Simulation summary

| Crystal | Symmetry | System | Method | Remark | Electron effective mass [m_e] |
|---|---|---|---|---|---|
| magnesium zinc oxide (Mg6ZnO7) | R-3m | -0.8% uniaxial strain parallel to [0001] | PBE | - | 0.42 |
| HfS2 | - | sheet | PBE+D3(BJ) | - | 0.42 |
| Ge4Se3Te | Pm | - | r²SCAN+rVV10 | - | 0.27 |
| sodium bismuth sulfide (NaBiS2) | I41/amd | under biaxial strain of +3% in the (001) plane, other dimensions fixed | PBEsol | - | 0.16 |
| YInAlGaO6 | R3 | - | PBEsol | - | 0.32 |
| Sr2LaRuO6 | R-3 | +3% biaxial strain in the (11-20) plane, other dimensions held | vdW-DF | doubtful | 0.84 |
| strontium zirconium titanium oxide (Sr2ZrTiO6) | Pmm2 | pressurized to 6 GPa | PBEsol | - | 1.38 |
| VTa3N4O4 | Cm | in the unit cell of Ta3NbN4O4 | LDA+U | doubtful | 1.49 |
| HfGeO4 | I-4m2 | - | MS2 | - | 0.49 |
| Bi5SbSe4Te5 | Cm | (001) in-plane biaxial strain of -1.2% | PBE+D3(BJ) | doubtful: the gap is so narrow that the bands may be inverted | 0.19 |
| sodium zinc tin oxide (Na2ZnSnO4) | P1 | - | LDA | - | 0.30 |
| GaSc5N6 | P-6m2 | -1.5% uniaxial strain along [0001] | PBEsol | - | 0.50 |
| barium calcium oxide (Ba4CaO5) | I4/mmm | (100) in-plane biaxial strain of -1.6% | PBE | - | 0.51 |
| magnesium zinc oxide (MgZnO2) | P3m1 | (0001) in-plane biaxial strain of -2% | PBEsol | - | 0.27 |
| beryllium magnesium mercury telluride (BeMg3Hg3Te7) | R3m | - | PBEsol+D3(BJ) | - | 0.07 |
| lead cadmium telluride (PbCd2Te3) | P3m1 | - | PBEsol | - | 0.18 |